- Cd₃Zn₅S₅Se₃ [Pm], iodine substitutional on selenium (I_Se) (next to 3 Cd and 1 Zn), on 1 of 6 sublattice sites: HSE06 theoretical largest spacing between adjacent energy levels near the Fermi level 2.084 eV, theoretical energy separation between the highest filled and lowest empty states 0.000 eV
- In2Ga2Al3P7 [R3m]: PBEsol+D3(BJ) theoretical largest spacing between adjacent energy levels near the Fermi level 1.013 eV, theoretical energy separation between the highest filled and lowest empty states 1.013 eV
- MgSiO₃ post-perovskite, selenium substitutional on magnesium (Se_Mg), x_Se = 25%: HISS theoretical largest spacing between adjacent energy levels near the Fermi level 5.759 eV, theoretical energy separation between the highest filled and lowest empty states 5.759 eV [measured: undoped MgSiO3 (enstatite, Pbca): band gap = 8.8 eV (300 K, normal-incidence specular reflectance)]
- Ca₂Bi₂O₇ [Imma], antimony substitutional on bismuth (Sb_Bi) (site 1 of 2), on 1 of 8 sublattice sites: HSE06 theoretical largest spacing between adjacent energy levels near the Fermi level 1.901 eV, theoretical energy separation between the highest filled and lowest empty states 1.901 eV
- LaTaO4 [Cmc21], Rh substituting for Ta, 25% Rh: r2SCAN0 theoretical largest spacing between adjacent energy levels near the Fermi level 3.016 eV, theoretical energy separation between the highest filled and lowest empty states 3.016 eV, net spin magnetisation per cell 2 μ_B, maximum spin magnetic moment on a single atom 1.144 μ_B
- AuAgF6 [P312], neutral Cu interstitial, 24-atom cell: HSE06 (remark: doubtful) theoretical largest spacing between adjacent energy levels near the Fermi level 0.782 eV
- Cs₄HClBr₂ [P2/m], sulfur substitutional on chlorine (S_Cl), on 1 of 4 sublattice sites: PBEsol theoretical largest spacing between adjacent energy levels near the Fermi level 3.396 eV, theoretical energy separation between the highest filled and lowest empty states 0.000 eV
- Mg₂ZnSSe₂ [Cmc2₁], mercury substitutional on zinc (Hg_Zn), on 1 of 8 sublattice sites: DD-PBE0 theoretical largest spacing between adjacent energy levels near the Fermi level 3.811 eV, theoretical energy separation between the highest filled and lowest empty states 3.811 eV